| Compound | Space group | Method | Average volume per atom [Å3/atom] |
|---|---|---|---|
| O₄TiV₂ | Cm, No. 8 | r²SCAN+U | 11 |
| AgCoF₇Na₂ | C2/c, No. 15 | r²SCAN+U | 13 |
| AlF₄SSm | Amm2, No. 38 | r²SCAN+rVV10 | 14 |
| LaO₅ScSr₂ | C2, No. 5 | r2SCAN meta-GGA | 15 |
| Sr2YBiSe5 | C2/m | r2SCAN meta-GGA | 31 |
| CdFrNdPo₃ | Cmcm, No. 63 | r²SCAN+rVV10 | 41 |
| CO₅Zn₃ | P2₁, No. 4 | r²SCAN+rVV10 | 10 |
| AuCu₂Ge | Pmn2₁, No. 31 | r2SCAN meta-GGA | 14 |